Task: estimate the RPBE on rescaled rev-vdW-DF2 geometries result for the ScSi(010) slab with one Pd atom substituted at the Si site 0.4 Å below its Sc-terminated surface (c shortest, b longest axis (c < a < b)) (remark: the same calculation in rev-vdW-DF2 missed its lab check on pure metals; reference state: run without spin, though it may be magnetic).
Answer: ΔE$_{seg}$ (this site minus the equivalent site at 5.4 Å depth) -0.19 eV

Task: estimate the HISS result for a Si dangling bond (two Si and one O back bonds) near the interface of La-doped HfO$_2$/SiO$_2$/Si(001) (0.4 Å into the Si from interface 4, the lower (001) face of Si against SiO2, total charge 0, reaction: Si• + H2 → Si-H + H) (remark: one path at one site in one model; the same calculation in HSE06 missed its lab check).
Answer: reaction energy at infinite separation of reactants and products 0.81 eV

Q: What does r2SCAN give for an O vacancy near the interface of amorphous La2O3 on amorphous HfO2 (5.2 Å into the amorphous HfO2 from interface 2, at a site bonded to 3 Hf) (remark: one site in one model; shallow levels aren't counted; includes a wider rearrangement of the stack; a lower structure may be missing)?
A: The lowest-formation-energy charge state with the Fermi level at the valence band edge of amorphous La$_2$O$_3$ is 2 e and the stable charge state at the CBM of amorphous La$_2$O$_3$ is -2 e.

Task: estimate the PBEsol on rescaled r2SCAN geometries result for interstitial Cl in RhSi [Pnma] (most stable site, Cl taken from HCl with release of H2) (remark: not checked against measurements).
Answer: solution energy E$_{sol}$ excluding zero-point energy 5.84 eV and solution energy including r2SCAN zero-point energy 5.84 eV

Task: estimate the r2SCAN-D4/SMD//B3LYP-D4 result for the aqueous cleavage of the Ge-Ge bond of Ge(GeH3)(OH)2-GeH3 (a cluster model of germanium) by OH⁻ (2 further explicit waters, etchant at 1 mol/L, associative path) (remark: this method missed its lab check).
Answer: G$_{rel}$ of the product complex (25 °C, reference: infinitely separated reactants) -13.4 kJ mol⁻¹

Q: What does HSE06 give for substitutional C on the Si sublattice with added H, close to the interface of SiO$_2$ on 4H-SiC(11-20) (interface 1, depth 2.3 Å on the 4H-SiC side) (remark: one site in one model; not checked against measurements)?
A: The ΔE$_{pass}$ (molecular H$_2$ reference, E$_F$ at 4H-SiC midgap, negative if exothermic) is 0.38 eV.

Q: What does LC-ωPBE-D3(BJ)/SMD//B3LYP-D4 with no outer waters and a literature proton hydration energy give for the aqueous [WO$_2$F$_2$(OH)$_2$]²⁻/³⁻ couple (remark: the same calculation in ωB97M-V/SMD missed its lab check; the method's mean absolute error on like measurements is 0.44 V)?
A: The E⁰ vs. standard hydrogen electrode is -2.19 V.

Q: What does DD-r2SCAN give for La$_{Hf}$–Ta$_{Hf}$ in monoclinic HfO$_2$ [P2$_1$/c] (ground-state structure at each charge state q) (remark: not checked against measurements)?
A: The relaxation volume in charge state 0 is 9.9 Å³, the biaxial strain coefficient of the formation energy, (001) plane, tensile strain positive, charge state q = 0 is -199 meV/% and the formation energy change per unit tensile strain under [100] uniaxial stress, defect charge 0 is -65 meV/%.

Q: What does LAK on r2SCAN geometries give for an O atom (bonded to 1 Ga and 2 Zn; 3.50 Å from the defect) at an O vacancy holding one H (charge -1; as H on metal; the missing O was bonded to 3 Ga; nearest metals Ga at 1.5 Å, Ga at 1.9 Å, Ga at 2.0 Å, Zn at 2.5 Å and Zn at 3.4 Å) in non-crystalline Ga-Zn oxide of metal composition Ga:Zn = 1:2 (remark: such values missed their lab check; a learned potential made the glass; it may ionize in a larger cell; metals trap two of the electrons, and in HSE06 such forms are almost never as stable as charge +1)?
A: The ¹⁷O C_Q is 5.37 MHz.

Q: What does r2SCAN give for the NbC(111) surface [Fm-3m] (15.5 Å thick slab, stepped cut, 6.34 × 6.34 Å surface cell, γ = 60°, topmost C atom on one of the two faces) (remark: r2SCAN probably overstates the clean faces' magnetism; may depend on the slab's thickness)?
A: The Bader charge (lower of 2 distinct values) is -1.42 e, the Bader atomic charge (maximum of 2 unique values) is -1.01 e and the nearest-neighbour C-C distance is 1.318 Å.

Q: What does r2SCAN give for an O atom (bonded to 4 In; 3.17 Å from the defect) at interstitial H (charge +1; as a hydroxyl; nearest metals Zn at 2.5 Å, In at 2.6 Å, In at 2.6 Å, In at 3.3 Å and Zn at 3.4 Å) in amorphous In-Ga-Zn oxide (In:Ga:Zn = 4:1:1) (remark: such values missed their lab check; a learned potential made the glass)?
A: The ¹⁷O C_Q is -1.55 MHz and the η (EFG) is 0.77.

Q: What does r2SCAN give for an In atom (bonded to 5 O and 1 H; to 6 O without the defect; 1.84 Å from the defect) at an O vacancy holding one H (charge -1; as H on metal; the missing O was bonded to 2 In and 1 Ga; nearest metals Ga at 1.6 Å, In at 1.9 Å, In at 2.4 Å, In at 3.1 Å and Ga at 3.1 Å) in non-crystalline In-Ga oxide of metal composition In:Ga = 2:1 (remark: not checked against measurements; a learned potential made the glass; metals trap two of the electrons, and in HSE06 such forms are almost never as stable as charge +1; without the cell's charged background, about 0.2 eV higher per unit of positive charge; with the core hole its sign may differ)?
A: The initial-state contribution to the In 1s binding energy shift from the average over In atoms in the defect-free film is 0.21 eV and the In 1s binding energy shift without final-state effects, relative to the same atom in the absence of the defect is 0.22 eV.

Q: What does rev-vdW-DF2//r2SCAN+rVV10 give for the reaction SiH2Cl2(g) → SiH2Cl* + Cl* (dissociative adsorption; SiH2Cl goes to the N atom and Cl to the Al atom) at two bonded surface atoms (bare Al and bare N) on clean AlN(10-10) (1.23 nm² cell) (remark: not checked against measurements)?
A: The E(pre-reaction complex) − E(surface) − E(gas-phase reactant) is -3.75 eV.

Q: What does PW6B95-D3(BJ)//ωB97X-D3(BJ) give for the gas-phase oxidative addition Ru(CH2CHCH2)2 + N2H4 → Ru(CH2CHCH2)2(NH2)2 (remark: the same calculation in ωB97M-V missed its lab check on activation energies; spin-contaminated)?
A: The TS enthalpy at 298 K relative to separated reactants (singlet pathway, step 2 of 2) is 20.6 kJ mol⁻¹.

Task: estimate the ωB97M-V//r2SCAN+rVV10 result for CoCp(CO)2 adsorbed on Ge(100)-(2×1), with one OH and one H on each dimer, and every OH on the same side of the row (coverage 0.78 per nm², intact) (remark: not checked against measurements; at best metastable, as a reacted form is lower in r2SCAN+rVV10).
Answer: ΔE$_{ads}$ (negative means binding) -0.61 eV

Task: estimate the RPBE result for TiO2 [I41/amd] (anatase structure, in tension along [110], other stresses relaxed) (remark: the same calculation in r2SCAN missed its lab check; in r2SCAN an instability sets in before the peak).
Answer: ideal tensile strength (first maximum of the true stress) 37.8 GPa

Q: What does r2SCAN give for a free-standing 1.11 nm thick (001) film of NiSi [Pnma] (16 atomic layers, both faces Si-terminated and cut 0.59 Å above the next Ni layer, with 5.9 N atoms/nm² adsorbed in an ordered layer on the top face, 300 K, current along [100]) (remark: not checked against measurements)?
A: The ballistic electrical conductance per unit width with a rigid -0.2 eV shift of the Fermi level is 5.59 G₀/nm, the ballistic electrical conductance per unit width with a rigid -0.1 eV shift of the Fermi level is 5.98 G₀/nm, the ballistic electrical conductance per unit width with a rigid +0.1 eV shift of the Fermi level is 6.48 G₀/nm and the ballistic electrical conductance per unit width with a rigid +0.2 eV shift of the Fermi level is 7.01 G₀/nm.

Task: estimate the ωB97M-V/C-PCM//B3LYP-D4 result for the aqueous reaction SiH2F(SiH3) + HOCl → HCl + SiH2F(OSiH3) (undissociated molecules at 1 mol/L in pure water, no explicit solvent) (remark: checked against only a few measurements).
Answer: Δ$_r$G(25 °C) -456.2 kJ mol⁻¹

Q: What does optB88-vdW//rev-vdW-DF2 give for the reaction Ru(C2H5)Cp(CO)2* + H* → RuCp(CO)2* + C2H6* on Ru(10-15) precovered with 11.8 H per nm² (periodic surface cell of 1.69 square nanometres) (remark: the same calculation in rev-vdW-DF2 missed its lab check on clean surfaces' barriers)?
A: The E$_{TS}$ − E$_{IS}$, with the reactants adsorbed separately as the initial state is 1.06 eV.

Q: What does r2SCAN+rVV10 give for the etch step (*CH2)Si(CH3)3 + HF(g) + NH3(g) → *CH3 + NH3(g) + SiF(CH3)3(g) (HF breaking the last Si-C back bond, with NH3 as the proton's relay) on hydroxylated α-cristobalite SiO$_2$(101) (4.9 OH/nm², single silanols) (lateral cell size: 1.63 nm²) (remark: the saddle covers only part of the step; charges from the smooth valence density)?
A: The QTAIM charge of the reacting C atom in the transition state is -1.26 e, the QTAIM charge of the reacting Si atom in the transition state is 2.81 e, the QTAIM charge of the reacting F atom in the transition state is -0.87 e and the QTAIM charge of the reacting N atom in the transition state is -1.26 e.

Task: estimate the ωB97M-V/SMD//B3LYP-D4 result for the second transition state of H$_3$PO$_4$-aided water attack on the silicon nitride model cluster Si(NH$_2$)$_3$-NH$_2$ in aqueous solution (Si–N cleavage pathway) (3 further explicit waters, etchant at 1 mol/L, associative path; at this point: 2 H transfers).
Answer: Si–N(leaving group) Wiberg bond index 0.44, IAO net charge q(Si) of the central atom 1.73 e and leaving N atom charge (IAO) -0.77 e

Task: estimate the r2SCAN on HSE06 geometries result for Si$_{C}$–C$_{i}$ in diamond (C) (charge +1, spin 1/2, about Cs symmetry, nucleus: Si with 4 C at 1.74 to 1.78 Å, part of the defect, 2.33 Å from the atom with the most spin).
Answer: ∫(ρ↑ − ρ↓) dV over the atom's Voronoi cell 0.027 electrons

Q: What does rev-vdW-DF2 on r2SCAN+rVV10 geometries give for one Ar atom in a-La$_2$Si$_2$O$_7$ (at one cell's bottleneck, in a ring of 4 La, 1 Si and 5 O atoms, centred 1.68 Å from the nearest atom of the undisturbed glass, closest contact Ar to O 2.60 Å) (remark: not checked against measurements; a learned potential made the glass; bonds of the glass change; one of the path's saddles is unconfirmed, so the barrier may be too low)?
A: The activation energy for permeation, from the gas phase to the top of the easiest path through the glass is 2.55 eV and the percolation barrier for diffusion through the glass, measured from the deepest site is 1.87 eV.

Task: estimate the RPBE//r2SCAN+rVV10 result for the etch step (*Ge)(*Si)GeF2 + HF(g) + H2O(g) → (*Si)GeF3 + *GeH + H2O(g) (HF breaking the Ge-Ge back bond, with H2O as the proton's relay; once the site has reacted with 1 HF) on H/Si$_{0.5}$Ge$_{0.5}$(100)-(2×1) at a coverage of one H on each dimer atom (Ge site (starting bonds F 1.75, F 1.77, Si 2.39, Ge 2.42 Å) whose 2.42 Å bond is broken, cell area 1.22 nm²) (remark: r2SCAN+rVV10 missed its lab check on barriers; one random arrangement of the alloy).
Answer: intrinsic activation barrier (referenced to the adsorbed reactants) 1.91 eV, transition-state energy minus the sum of the isolated reactant energies 1.59 eV and activation energy of the reverse reaction starting from the adsorbed products 1.22 eV